Calculated properties

A (111) slab of MgIn3 intermetallic (Pm-3m) (slab: large) was studied in DFT-r2SCAN, where its energy of adsorption of OH (r²SCAN meta-GGA) equals -0.74 eV, its energy of adsorption of OOH (r²SCAN meta-GGA) equals 2.81 eV and its ΔEad(OH) − ΔEad(OOH) from DFT with r²SCAN equals -3.55 eV. The (10-12) surface of Hf2ZrC3 (P-3m1) (slab: large) was studied in DFT-r2SCAN, where its energy of adsorption of OH (r²SCAN meta-GGA) equals -0.26 eV. A (110) slab of Ti4NiBi2 intermetallic (I4/mcm) was studied in DFT-r2SCAN, where its energy of adsorption of OH (r²SCAN meta-GGA) equals -2.20 eV, its meta-GGA (r2SCAN) adsorption energy for *Cl equals -2.35 eV and its E_ads(Cl) − E_ads(OH) (r²SCAN) equals -0.148 eV. Within DFT-r2SCAN, the theta-CuAl2(110) surface is found to have an energy of adsorption of OH (r²SCAN meta-GGA) of -1.68 eV, an energy of adsorption of OOH (r²SCAN meta-GGA) of 2.75 eV and a ΔEad(OH) − ΔEad(OOH) from DFT with r²SCAN of -4.428 eV.